Computed values

At the Boltzmann equation in r2SCAN level, BaNd2ZnS5 (space group I4/mcm) shows a share of the lattice thermal conductivity that is tunnelling between modes at 300 K by the Boltzmann equation in r2SCAN of 19.00 %, a ratio of the best direction's lattice thermal conductivity to the worst's at 300 K by the Boltzmann equation in r2SCAN of 1.04, a lattice thermal conductivity in its worst direction at 300 K by the Boltzmann equation in r2SCAN of 1.37 W/(m K), a mean width of the phonons, as a share of their frequency, at 300 K by the Boltzmann equation in r2SCAN of 3.70 % and a mean lattice thermal conductivity in r2SCAN at 300 K of 1.4 W/(m K).

According to Boltzmann equation in r2SCAN, β-Li3TaO4 has a share of the lattice thermal conductivity that is tunnelling between modes at 300 K by the Boltzmann equation in r2SCAN of 22.99 %, a ratio of the best direction's lattice thermal conductivity to the worst's at 300 K by the Boltzmann equation in r2SCAN of 1.07, a lattice thermal conductivity in its worst direction at 300 K by the Boltzmann equation in r2SCAN of 2.84 W/(m K), a mean width of the phonons, as a share of their frequency, at 300 K by the Boltzmann equation in r2SCAN of 4.32 % and a mean lattice thermal conductivity in r2SCAN at 300 K of 2.92 W/(m K).

At the Boltzmann equation in r2SCAN level, Ba2MnTe3 (space group Pnma) shows a share of the lattice thermal conductivity that is tunnelling between modes at 300 K by the Boltzmann equation in r2SCAN of 11.32 % and a mean width of the phonons, as a share of their frequency, at 300 K by the Boltzmann equation in r2SCAN of 1.53 %.

According to Boltzmann equation in r2SCAN, kesterite Ag2ZnSiSe4 has a share of the lattice thermal conductivity that is tunnelling between modes at 300 K by the Boltzmann equation in r2SCAN of 23.92 %, a ratio of the best direction's lattice thermal conductivity to the worst's at 300 K by the Boltzmann equation in r2SCAN of 1.34, a lattice thermal conductivity in its worst direction at 300 K by the Boltzmann equation in r2SCAN of 0.45 W/(m K), a mean width of the phonons, as a share of their frequency, at 300 K by the Boltzmann equation in r2SCAN of 5.31 %, a mean lattice thermal conductivity at 300 K by the Boltzmann equation in r2SCAN of 0.55 W/(m K) and a mean lattice thermal conductivity in r2SCAN at 300 K in grains of 20 nm of 0.426 W/(m K).